Calculated properties

formula & space group & case & theory & remark & result \\
\hline
rock-salt CdS & Fm-3m & P substituting for S, 1 in 16 & PBEsol & - & a 5.394 Å; average bond length at the dopant site (6 nearest neighbors) 2.667 Å; relative variation of the volume per atom 0.173 % \\
BiSbSeTe2 & R3m & - & PBE+D3(BJ) & without LO-TO splitting & highest-frequency Γ mode without LO–TO splitting 172 1/cm \\
Sn4S7Se & Pm & N substituting for S (site 7 of 7), 1 in 14 & PBE+D3 & doubtful: it includes the strain energy of another functional's geometry & energy of substitution 3.00 eV \\
Mn$_{2}$CoAu & No. 123 & (110) facet, film thickness 6.3 Å & PBEsol & not the ground state; doubtful: differences from other cells or methods may come from unequal k-meshes, smearings or other settings & largest atomic spin magnetic moment 3.552 μB \\